First-principles data

Zr5Se4 (I4/m); DFT-HSE06; formation energy -1.28 eV per atom
HgMgS2 (R3m); PBEsol+D3(BJ); formation energy -0.88 eV per atom
Ta5Rh (Cmmm); PET-OMAD-S (machine-learned potential); formation energy -0.19 eV per atom
NiAgIn2 (P21/m); DFT-r2SCAN; formation energy 0.00 eV per atom
Mo3NbSe8 (P-6m2); rev-vdW-DF2; formation energy -0.72 eV per atom
MoTaSeTe3 (P3m1); optB86b-vdW (remark: doubtful: it includes the strain energy of another functional's geometry); formation energy -0.39 eV per atom
CsKH2Br4 (I422); DFT-PBEsol; formation energy -1.16 eV per atom
PdPt6Au2In3 (P3m1); MACE-MPA-0 (machine-learned potential); formation energy -0.20 eV per atom
Pt4TiSSe9 (P3m1); rVV10; formation energy -0.52 eV per atom
RuTi3Ni4Ge4 (P3m1); DFT-PBEsol; formation energy -0.36 eV per atom
CoNiAgCu (Pmm2); DFT-PBEsol; formation energy 0.28 eV per atom
Mg2Cu2Ga3 (C2/m); DFT-PBEsol; formation energy -0.19 eV per atom